Calculated properties

RhAu (P$\bar{6}$m2)
functional: r2SCAN+rVV10
atomic volume: 15.7 Å^3/atom